First-principles data

Task: estimate the HSE06 result for C on Si's site next to interstitial N in diamond cubic Si (space group Fd-3m) (charge 0, spin 1/2, about C1 symmetry, nucleus: Si with 1 N at 1.79 Å and 3 Si at 2.33 to 2.45 Å, 3.05 Å from the atom with the most spin).
Answer: spin-up minus spin-down electron count in the atom's Voronoi cell 0.015 electrons, site-projected net spin of s character (PAW sphere) 0.006 electrons, PAW-sphere p spin population of the atom 0.005 electrons and d-projected spin magnetization within the atom's PAW sphere 0.001 electrons